Within HSE06 on r²SCAN geometries, an O atom (bonded to 4 Zn at 1.95 to 2.06 Å) in amorphous In-Zn oxide (In:Zn = 1:5) (defect-free, quenched sample 5) (remark: such values missed their lab check; a learned potential made the glass) is found to have a ¹⁷O NMR quadrupolar coupling parameter C_Q of -2.94 MHz.

Within DD-PBE0 on HSE06 geometries, a La_Hf-V_O pair in hafnon (hafnium orthosilicate) (charge 0, spin 1/2, about Cs symmetry, nucleus: Hf with 8 O at 2.09 to 2.27 Å, 3.62 Å from the atom with the most spin) (remark: this charge is never the stable one) is found to have a net spin within the atom's Voronoi cell of 0.009 electrons.

The reaction P=O + HCl → P(Cl)-OH of one molecule with one P=O bond in phosphosilicate glass with one P to eight Si (modelled as Si32P4O74) (at one 1.45 Å bond picked as typical, with the attacked P bonded to O at 1.45, O at 1.57, O at 1.57 and O at 1.58 Å, and the double bond's O to 1 P) was studied in r²SCAN+rVV10 (remark: not checked against measurements; the glass is a bond-switching model), where its pre-reactive complex energy relative to the separated reactants (free molecule and empty glass) equals -0.26 eV.

Within HSE06, near-interface W_Ga in an a-HfO₂/a-InGa₃Zn₂O₈ stack (0.9 Å into the amorphous InGa3Zn2O8 from interface 2, at a site bonded to 4 O, Fermi level at the VBM of amorphous InGa3Zn2O8, against bcc W and α-Ga) (remark: one site in one model; a charge may be bound only by the small cell; a hybrid's energy for a metal is a doubtful reference; not checked against measurements) is found to have a ΔE_f, charge state -1 of 6.83 eV.

Within r²SCAN, Au on Si's site next to interstitial Na in diamond cubic Si [Fd-3m] (net spin 1 μB at charge +1 and 0 μB at charge 0) (remark: the spin is unsure; this method missed its lab check) is found to have a (+1/0) CTL above the VBM of 0.15 eV and a (+1/0) CTL below the CBM of 0.62 eV.

Within CCSD(T)//ωB97X-D3(BJ), the gas-phase dissociative electron attachment e⁻ + Ge(NMe2)2 → Ge(NMe2) + NMe2⁻ (remark: not checked against measurements) is found to have a reaction threshold energy from thermochemistry at 0 K of 2.46 eV.

Within rev-vdW-DF2, the band of the Mo-Cl stretch of Cl bonded to Mo (one mode per cell) at the reacting site before the step O-H* + O-MoO2Cl* → (O)2MoO2* + HCl (earlier: MoO2Cl2 binds at O-H and loses Cl as HCl) on HfO₂(001) (monoclinic, hydroxylated, 7.6 bridging OH/nm²) (1.1 nm² surface cell) (remark: not checked against measurements; less sure, as it couples to atoms that were held) is found to have a surface-normal component of the infrared intensity per cell of 0.6 km/mol.

A Ga atom (bonded to 4 O; 3.31 Å from the defect) at an O vacancy holding one H (charge -1; as H on metal; the missing O was bonded to 1 In and 2 Ga; nearest metals Ga at 1.5 Å, In at 1.6 Å, Ga at 2.3 Å, Ga at 3.3 Å and In at 3.4 Å) in amorphous In-Ga oxide (In:Ga = 1:2) was studied in HSE06 on r²SCAN geometries (remark: such values missed their lab check; a learned potential made the glass; metals trap two of the electrons, and in HSE06 such forms are almost never as stable as charge +1), where its nuclear quadrupole coupling constant C_Q of ⁷¹Ga equals 15.3 MHz.

Within r²SCAN with HSE06 band edges, the point defect Cᵢ in ordered Hf₀.₅Zr₀.₅O₂ [P1̄] (ordered alloy, under the most favorable growth conditions for the defect, Δμ_C = 0 eV relative to the elemental phase) (remark: a lower state may be missing; not checked against measurements) is found to have a defect formation energy ΔH_D,q (q = -1, E_F = E_V) of 9.30 eV and a defect formation energy ΔH_D,q (q = -2, E_F = E_V) of 12.79 eV.

An O atom (bonded to 1 Ga and 2 Zn at 1.83 to 1.97 Å) (the lower in coupling of 2 such) in amorphous In-Ga-Zn oxide (In:Ga:Zn = 1:3:6) (defect-free, quenched sample 8) was studied in HSE06 on r²SCAN geometries (remark: such values missed their lab check; a learned potential made the glass), where its ¹⁷O NMR quadrupolar coupling parameter C_Q equals 4.34 MHz.

hafnium diboride [P6/mmm] (AlB₂-type, uniaxial tension along [21̄1̄0], other stress components relaxed) was studied in GGA-PBEsol, where its true tensile stress at 1% strain equals 5.67 GPa, its true tensile stress at 2.5% strain equals 13.6 GPa, its true tensile stress at 5% strain equals 25.3 GPa, its true tensile stress at 7.5% strain equals 35.2 GPa and its true tensile stress at 10% strain equals 43.5 GPa.

Within RPBE, Co diffusion along the coincidence interface of Cu(111) with C-terminated 3C-SiC(-1-1-1) (surface cell ratio 13:9, misorientation 13.9°, ε1 = -1.4% and ε2 = -1.4% in SiC) (remark: the same calculation in r2SCAN missed its lab check; an idealized interface) is found to have a relative energy of substitutional Co, referenced to the most stable Co state there of 0.00 eV and an energy of the Co–vacancy pair on the Cu lattice sites above the Co ground-state configuration there of 0.44 eV.